Relaxed structures from a DFT study of Ir(acac)3 adsorbed on Ir(211) precovered with 4.4 Al per nm²

They can include metastable forms and reference structures, such as a clean host or a free molecule. Learned potentials proposed many of the starting structures, and made any amorphous part.

A slab (Al8C15H21Ir121O6), relaxed in rev-vdW-DF2 with the first 60 atoms held:
171
Lattice="13.643 0 0 -2.7286 13.3674 0 0 0 30" pbc="T T F"
Ir 6.822 0 6
Ir -0.273 1.337 6
Ir 6.276 2.674 6
Ir -0.819 4.01 6
Ir 5.73 5.347 6
Ir -1.364 6.684 6
Ir 5.184 8.02 6
Ir -1.91 9.357 6
Ir 4.639 10.694 6
Ir -2.456 12.031 6
Ir 2.183 0.446 6.788
Ir 8.732 1.782 6.788
Ir 1.637 3.119 6.788
Ir 8.186 4.456 6.788
Ir 1.091 5.792 6.788
Ir 7.64 7.129 6.788
Ir 0.546 8.466 6.788
Ir 7.094 9.803 6.788
Ir 0 11.139 6.788
Ir 6.549 12.476 6.788
Ir 11.187 0.891 7.575
Ir 4.093 2.228 7.575
Ir 10.642 3.565 7.575
Ir 3.547 4.901 7.575
Ir 10.096 6.238 7.575
Ir 3.002 7.575 7.575
Ir 9.55 8.912 7.575
Ir 2.456 10.248 7.575
Ir 9.004 11.585 7.575
Ir 1.91 12.922 7.575
Ir 0 0 8.363
Ir 6.549 1.337 8.363
Ir -0.546 2.674 8.363
Ir 6.003 4.01 8.363
Ir -1.091 5.347 8.363
Ir 5.457 6.684 8.363
Ir -1.637 8.02 8.363
Ir 4.912 9.357 8.363
Ir -2.183 10.694 8.363
Ir 4.366 12.031 8.363
Ir 9.004 0.446 9.151
Ir 1.91 1.782 9.151
Ir 8.459 3.119 9.151
Ir 1.364 4.456 9.151
Ir 7.913 5.792 9.151
Ir 0.819 7.129 9.151
Ir 7.367 8.466 9.151
Ir 0.273 9.803 9.151
Ir 6.822 11.139 9.151
Ir -0.273 12.476 9.151
Ir 4.366 0.891 9.938
Ir 10.914 2.228 9.938
Ir 3.82 3.565 9.938
Ir 10.369 4.901 9.938
Ir 3.274 6.238 9.938
Ir 9.823 7.575 9.938
Ir 2.729 8.912 9.938
Ir 9.277 10.248 9.938
Ir 2.183 11.585 9.938
Ir 8.732 12.922 9.938
Ir 13.361 1.321 10.675
Ir 6.261 2.675 10.665
Ir 12.813 4 10.671
Ir 5.715 5.358 10.677
Ir 12.264 6.692 10.669
Ir 5.164 8.017 10.656
Ir 11.711 9.373 10.678
Ir 4.628 10.676 10.674
Ir 11.169 12.034 10.665
Ir 4.07 13.361 10.667
Ir 2.155 0.442 11.525
Ir 8.711 1.782 11.51
Ir 1.61 3.118 11.504
Ir 8.162 4.45 11.513
Ir 1.057 5.788 11.516
Ir 7.616 7.116 11.493
Ir 0.518 8.466 11.508
Ir 7.061 9.803 11.488
Ir 6.523 12.477 11.505
Ir -0.029 11.149 11.551
Ir 11.189 0.875 12.287
Ir 4.091 2.22 12.289
Ir 10.643 3.558 12.266
Ir 3.546 4.892 12.261
Ir 10.091 6.242 12.271
Ir 2.999 7.575 12.255
Ir 9.539 8.939 12.302
Ir 2.447 10.264 12.286
Ir 8.996 11.589 12.286
Ir 1.906 12.916 12.301
Ir 6.551 1.34 13.018
Ir -0.542 2.663 13.046
Ir 6.004 4.019 13.038
Ir 12.54 5.34 13.032
Ir 12.001 8.033 13.03
Ir 11.44 10.73 13.045
Ir 4.355 12.02 13.028
Ir 5.452 6.716 13.06
Ir 4.904 9.312 13.055
Ir -2.724 13.341 13.077
Ir 7.36 8.455 13.807
Ir 8.963 0.452 13.901
Ir 1.894 1.808 13.876
Ir 8.438 3.122 13.927
Ir 1.335 4.454 13.938
Ir 7.884 5.803 13.925
Ir 0.754 7.119 13.938
Ir 0.266 9.793 13.919
Ir 6.735 11.101 13.87
Ir -0.286 12.483 13.887
Ir 3.195 6.237 14.531
Ir 2.671 8.852 14.532
Ir 10.907 2.225 14.576
Ir 3.803 3.586 14.585
Ir 10.348 4.9 14.587
Ir 9.826 7.581 14.571
Ir 9.205 10.21 14.61
Ir 8.623 12.914 14.574
Ir 4.363 0.859 14.66
Ir 2.212 11.542 14.708
Al 6.165 2.688 15.198
Al 12.705 3.95 15.218
Al 5.547 5.466 15.203
Al 12.146 6.691 15.215
Al -1.924 9.581 15.21
Al 4.544 10.499 15.203
Al 4.077 13.341 15.177
Al 13.327 1.111 15.261
O -0.562 13.099 16.115
C 3.538 0.038 16.461
C 8.892 11.466 16.596
C 9.046 12.921 16.636
C 9.809 10.348 16.654
O 11.234 10.568 16.682
C 1.543 12.108 16.736
O 13.101 0.103 16.817
H 7.884 11.174 16.903
H 2.529 12.312 17.188
H 10.808 1.355 17.337
H 9.942 8.284 17.307
H 1.603 9.107 17.282
H 3.193 1.976 17.424
H 7.044 13.278 17.376
C 10.796 0.274 17.545
H 8.325 8.999 17.46
C 3.762 1.052 17.586
H 4.832 1.301 17.603
C 9.399 9.206 17.566
C 0.945 11.105 17.617
Ir -1.755 12.331 17.596
C 1.763 9.914 18.021
H 2.838 10.14 18.011
O -0.211 11.15 18.154
O 1.303 0.7 18.538
H 11.079 0.115 18.602
H 3.503 0.624 18.568
H 9.63 9.476 18.608
H 1.446 9.555 19.009
O 10.709 11.606 19.079
H 0.579 3.132 19.267
C 0.717 1.03 19.634
C 0.982 2.456 20.037
H 2.067 2.635 20.083
C 10.416 12.267 20.141
C 13.548 0.211 20.43
H 8.577 11.273 20.608
H 0.529 2.701 21.004
C 9.529 11.52 21.102
H 13.174 0.647 21.355
H 10.005 10.569 21.381
H 9.323 12.101 22.008

A slab (Al8C15H21Ir121O6), relaxed in rev-vdW-DF2 with the first 60 atoms held:
171
Lattice="13.643 0 0 -2.7286 13.3674 0 0 0 30" pbc="T T F"
Ir 6.822 0 6
Ir -0.273 1.337 6
Ir 6.276 2.674 6
Ir -0.819 4.01 6
Ir 5.73 5.347 6
Ir -1.364 6.684 6
Ir 5.184 8.02 6
Ir -1.91 9.357 6
Ir 4.639 10.694 6
Ir -2.456 12.031 6
Ir 2.183 0.446 6.788
Ir 8.732 1.782 6.788
Ir 1.637 3.119 6.788
Ir 8.186 4.456 6.788
Ir 1.091 5.792 6.788
Ir 7.64 7.129 6.788
Ir 0.546 8.466 6.788
Ir 7.094 9.803 6.788
Ir 0 11.139 6.788
Ir 6.549 12.476 6.788
Ir 11.187 0.891 7.575
Ir 4.093 2.228 7.575
Ir 10.642 3.565 7.575
Ir 3.547 4.901 7.575
Ir 10.096 6.238 7.575
Ir 3.002 7.575 7.575
Ir 9.55 8.912 7.575
Ir 2.456 10.248 7.575
Ir 9.004 11.585 7.575
Ir 1.91 12.922 7.575
Ir 0 0 8.363
Ir 6.549 1.337 8.363
Ir -0.546 2.674 8.363
Ir 6.003 4.01 8.363
Ir -1.091 5.347 8.363
Ir 5.457 6.684 8.363
Ir -1.637 8.02 8.363
Ir 4.912 9.357 8.363
Ir -2.183 10.694 8.363
Ir 4.366 12.031 8.363
Ir 9.004 0.446 9.151
Ir 1.91 1.782 9.151
Ir 8.459 3.119 9.151
Ir 1.364 4.456 9.151
Ir 7.913 5.792 9.151
Ir 0.819 7.129 9.151
Ir 7.367 8.466 9.151
Ir 0.273 9.803 9.151
Ir 6.822 11.139 9.151
Ir -0.273 12.476 9.151
Ir 4.366 0.891 9.938
Ir 10.914 2.228 9.938
Ir 3.82 3.565 9.938
Ir 10.369 4.901 9.938
Ir 3.274 6.238 9.938
Ir 9.823 7.575 9.938
Ir 2.729 8.912 9.938
Ir 9.277 10.248 9.938
Ir 2.183 11.585 9.938
Ir 8.732 12.922 9.938
Ir 13.36 1.317 10.674
Ir 6.262 2.675 10.665
Ir 12.809 4.009 10.673
Ir 5.716 5.359 10.677
Ir 12.257 6.685 10.686
Ir 5.169 8.016 10.657
Ir 11.703 9.358 10.704
Ir 4.624 10.678 10.674
Ir 11.169 12.019 10.674
Ir 4.074 13.365 10.665
Ir 2.152 0.449 11.493
Ir 8.701 1.781 11.524
Ir 1.607 3.118 11.519
Ir 8.164 4.448 11.514
Ir 1.056 5.787 11.52
Ir 7.616 7.119 11.496
Ir 0.511 8.451 11.504
Ir 7.062 9.809 11.49
Ir -0.032 11.127 11.489
Ir 6.52 12.475 11.509
Ir 11.178 0.901 12.257
Ir 4.077 2.233 12.271
Ir 10.628 3.573 12.295
Ir 3.537 4.895 12.257
Ir 10.075 6.228 12.312
Ir 3.008 7.569 12.252
Ir 9.546 8.899 12.29
Ir 2.455 10.25 12.257
Ir 9.007 11.592 12.255
Ir 1.913 12.93 12.273
Ir 6.548 1.345 13.036
Ir 13.093 2.651 13.025
Ir 5.995 4.016 13.048
Ir 12.543 5.34 13.038
Ir 4.904 9.318 13.048
Ir 4.359 12.027 13.02
Ir 5.438 6.716 13.066
Ir -1.644 8.046 13.098
Ir -2.177 10.729 13.115
Ir -2.72 13.334 13.064
Ir 7.359 8.483 13.802
Ir -0.249 12.479 13.809
Ir 8.978 0.427 13.937
Ir 1.877 1.756 13.927
Ir 8.434 3.118 13.92
Ir 7.839 5.792 13.868
Ir 0.769 7.131 13.946
Ir 0.278 9.816 13.867
Ir 6.728 11.118 13.942
Ir 1.335 4.454 13.95
Ir 3.189 6.24 14.535
Ir 2.665 8.883 14.527
Ir 9.159 10.275 14.521
Ir 8.652 12.877 14.531
Ir 4.359 0.893 14.589
Ir 10.887 2.195 14.582
Ir 3.786 3.565 14.58
Ir 9.751 7.597 14.644
Ir 2.186 11.577 14.578
Ir 10.414 4.918 14.695
Al 13.23 1.138 15.206
Al 6.151 2.683 15.221
Al 12.749 3.879 15.184
Al 5.514 5.443 15.206
Al 12.244 6.673 15.227
Al 4.51 10.52 15.202
Al 3.986 13.319 15.212
Al 11.42 9.47 15.274
H -1.085 11.948 16.214
H 8.338 6.229 16.433
C 9.304 6.725 16.616
C 10.384 5.679 16.709
H 7.084 8.117 16.809
O 11.725 6.314 16.95
O -1.457 9.439 17.015
H 2.886 7.713 17.161
C -0.666 11.688 17.207
C -0.394 10.235 17.326
H 0.238 12.29 17.355
H 9.214 4.046 17.46
C 9.096 7.81 17.539
C 7.733 8.437 17.636
H 7.816 9.533 17.619
C 10.119 4.602 17.746
H 10.954 3.889 17.802
C 0.802 9.731 17.764
H 1.619 10.451 17.835
H -1.432 11.952 17.959
C 1.12 8.383 18.116
C 2.548 7.96 18.192
O 0.259 7.483 18.403
Ir 11.913 7.831 18.353
O 9.952 8.285 18.362
H 7.281 8.143 18.598
H 3.191 8.774 18.553
H 9.969 5.051 18.743
H 2.655 7.063 18.814
O 11.733 6.36 19.672
O -1.55 9.313 19.701
C 11.814 6.575 20.94
C -1.571 9.08 20.965
H 12.581 4.66 21.501
H 10.816 4.766 21.507
H -0.55 10.877 21.521
C 11.958 7.819 21.571
H 11.328 10.974 21.618
C 11.736 5.315 21.759
C -1.453 10.318 21.81
H 11.985 7.804 22.659
H 11.753 5.523 22.834
H -1.41 10.085 22.88

A slab (Al8C15H21Ir121O6), relaxed in rev-vdW-DF2 with the first 60 atoms held:
171
Lattice="13.643 0 0 -2.7286 13.3674 0 0 0 30" pbc="T T F"
Ir 6.822 0 6
Ir -0.273 1.337 6
Ir 6.276 2.674 6
Ir -0.819 4.01 6
Ir 5.73 5.347 6
Ir -1.364 6.684 6
Ir 5.184 8.02 6
Ir -1.91 9.357 6
Ir 4.639 10.694 6
Ir -2.456 12.031 6
Ir 2.183 0.446 6.788
Ir 8.732 1.782 6.788
Ir 1.637 3.119 6.788
Ir 8.186 4.456 6.788
Ir 1.091 5.792 6.788
Ir 7.64 7.129 6.788
Ir 0.546 8.466 6.788
Ir 7.094 9.803 6.788
Ir 0 11.139 6.788
Ir 6.549 12.476 6.788
Ir 11.187 0.891 7.575
Ir 4.093 2.228 7.575
Ir 10.642 3.565 7.575
Ir 3.547 4.901 7.575
Ir 10.096 6.238 7.575
Ir 3.002 7.575 7.575
Ir 9.55 8.912 7.575
Ir 2.456 10.248 7.575
Ir 9.004 11.585 7.575
Ir 1.91 12.922 7.575
Ir 0 0 8.363
Ir 6.549 1.337 8.363
Ir -0.546 2.674 8.363
Ir 6.003 4.01 8.363
Ir -1.091 5.347 8.363
Ir 5.457 6.684 8.363
Ir -1.637 8.02 8.363
Ir 4.912 9.357 8.363
Ir -2.183 10.694 8.363
Ir 4.366 12.031 8.363
Ir 9.004 0.446 9.151
Ir 1.91 1.782 9.151
Ir 8.459 3.119 9.151
Ir 1.364 4.456 9.151
Ir 7.913 5.792 9.151
Ir 0.819 7.129 9.151
Ir 7.367 8.466 9.151
Ir 0.273 9.803 9.151
Ir 6.822 11.139 9.151
Ir -0.273 12.476 9.151
Ir 4.366 0.891 9.938
Ir 10.914 2.228 9.938
Ir 3.82 3.565 9.938
Ir 10.369 4.901 9.938
Ir 3.274 6.238 9.938
Ir 9.823 7.575 9.938
Ir 2.729 8.912 9.938
Ir 9.277 10.248 9.938
Ir 2.183 11.585 9.938
Ir 8.732 12.922 9.938
Ir 13.362 1.321 10.679
Ir 6.261 2.686 10.683
Ir 12.812 4.003 10.663
Ir 5.714 5.358 10.678
Ir 12.267 6.681 10.658
Ir 5.164 8.018 10.67
Ir 11.707 9.37 10.679
Ir 4.626 10.677 10.676
Ir 11.17 12.031 10.66
Ir 4.074 13.355 10.683
Ir 2.158 0.45 11.5
Ir 8.7 1.776 11.527
Ir 1.612 3.116 11.514
Ir 8.16 4.452 11.518
Ir 1.056 5.782 11.511
Ir 7.609 7.119 11.509
Ir 0.514 8.458 11.502
Ir 7.055 9.805 11.509
Ir -0.025 11.13 11.491
Ir 6.518 12.472 11.512
Ir 11.183 0.893 12.261
Ir 4.085 2.244 12.275
Ir 10.632 3.558 12.27
Ir 3.53 4.923 12.302
Ir 10.089 6.231 12.262
Ir 2.993 7.569 12.285
Ir 9.545 8.909 12.264
Ir 2.449 10.224 12.29
Ir 9.001 11.592 12.258
Ir 1.916 12.917 12.277
Ir 6.548 1.341 13.04
Ir 13.098 2.658 13.046
Ir 12.535 5.336 13.034
Ir 11.996 8.025 13.029
Ir -2.187 10.739 13.05
Ir 4.364 12.009 13.038
Ir 5.999 4.039 13.061
Ir 5.44 6.712 13.051
Ir 4.901 9.322 13.059
Ir -2.721 13.335 13.061
Ir 7.382 8.477 13.843
Ir -0.239 12.482 13.822
Ir 8.979 0.423 13.942
Ir 1.895 1.758 13.929
Ir 8.428 3.116 13.932
Ir 1.316 4.43 13.917
Ir 7.881 5.81 13.947
Ir 0.736 7.112 13.87
Ir 0.211 9.823 13.901
Ir 6.742 11.102 13.973
Ir 9.223 10.262 14.524
Ir 8.654 12.88 14.534
Ir 4.366 0.89 14.588
Ir 10.885 2.205 14.583
Ir 3.804 3.561 14.569
Ir 10.342 4.898 14.587
Ir 3.222 6.205 14.604
Ir 9.811 7.583 14.573
Ir 2.629 8.909 14.569
Ir 2.194 11.579 14.574
Al 13.232 1.152 15.201
Al 6.149 2.72 15.214
Al 12.693 3.95 15.219
Al 12.141 6.681 15.222
Al 11.585 9.462 15.174
Al 3.998 13.286 15.216
Al 5.738 5.845 15.347
Al 4.672 10.33 15.347
C 2.742 7.452 16.576
C 2.97 8.898 16.642
C 3.65 6.322 16.68
H 1.707 7.188 16.809
O 5.059 6.596 16.907
O 4.332 9.331 16.899
H 9.222 10.268 16.853
H 3.666 4.203 17.129
H 2.031 10.762 17.2
H 0.959 9.348 17.298
H 2.097 4.993 17.391
C 3.183 5.128 17.49
H 9.587 8.664 17.526
C 1.986 9.696 17.477
O 7.08 8.649 17.643
C 9.193 9.653 17.79
C 7.78 9.548 18.247
Ir 5.271 8.162 18.356
H 2.237 9.589 18.545
H 9.837 10.152 18.526
H 3.45 5.256 18.552
O 3.48 7.681 19.18
C 7.339 10.443 19.24
O 6.318 7.057 19.649
H 8.065 11.193 19.555
O 5.149 9.619 19.701
C 6.101 10.473 19.877
H 1.348 6.407 20.045
C 3.379 7.04 20.288
H 4.933 12.145 20.514
C 5.792 6.448 20.652
C 1.967 6.924 20.795
H 7.276 4.923 20.869
H 1.541 7.93 20.927
C 5.774 11.54 20.884
C 4.432 6.44 20.996
H 6.63 12.198 21.071
C 6.791 5.693 21.487
H 1.91 6.378 21.744
H 7.581 6.379 21.827
H 5.452 11.078 21.828
H 4.163 5.899 21.902
H 6.323 5.216 22.355
